Calculated properties

With r2SCAN, we obtain for LiNiGa (P-3m1) a net magnetic moment μ of 0.00 μB per atom.

Calculations on Ti3W (Fm-3m) with r2SCAN yield a formation enthalpy of 0.06 eV/atom.

Calculations on BiMgO3 (R3) with r2SCAN yield a r2SCAN phonon thermal conductivity in the a direction at 300 K from Boltzmann transport theory of 3.50 W/(m K), a r2SCAN lattice thermal conductivity κL in the b direction at 300 K from the phonon Boltzmann equation of 3.50 W/(m K), a lattice thermal conductivity along the c axis at 300 K (BTE, r2SCAN) of 3.61 W/(m K), a Λ at κ_cum/κL = 0.5 (r2SCAN phonon BTE, 300 K) of 55.5 nm, a κL (avg., isotopically pure, 300 K, r2SCAN-BTE) of 3.54 W/(m K) and a four-phonon contribution to the total scattering rate of heat-carrying phonons at 300 K (BTE, r2SCAN) of 5.6 %.

With r²SCAN+U, we obtain for MgTiV2O8 (P-1) a high-frequency dielectric constant of 5.13, a lowest Γ-point optical vibrational wavenumber of 117 cm^-1, a maximum phonon frequency ω_max at Γ (with NAC) of 1055 cm^-1, a frequency of the softest polar mode of 138 cm^-1 and a static birefringence of 2.91.